Compound, Case, Theory, Remark, Result
a free-standing (110) film of 8 cation layers cut from monoclinic (P21/c) HfO2, with 4 H2O taken up on each face per 38 Å² cell, one-shot HSE06 on r²SCAN+rVV10 orbitals and geometries, not checked against measurements; some molecules are loosely bound and turn easily; sensitive to the arrangement of H; the k-mesh can miss a band edge, "χ (bulk CBM, two-surface average) 1.67 eV"
a free-standing (011) film of 7 cation layers cut from polar orthorhombic (Pca21) Hf0.5Zr0.5O2, "polar axis c, Hf and Zr in alternate planes, bare", HSE06 on r²SCAN+rVV10 geometries, not checked against measurements; it may have no barrier to the lower form; only metastable; the k-mesh can miss a band edge, "E_vac − E_CBM(bulk) at the positive polar face 0.39 eV; χ (bulk CBM, P⁻ surface) 2.35 eV"
freestanding (110)-oriented monoclinic ZrO2 (P21/c) thin film with a thickness of 8 cation layers, with 1 × (3 O replaced by 2 N) on each face per 39 Å² cell, HSE06 on r²SCAN+rVV10 geometries, not checked against measurements; the k-mesh can miss a band edge, "χ (bulk CBM, two-surface average) 1.27 eV"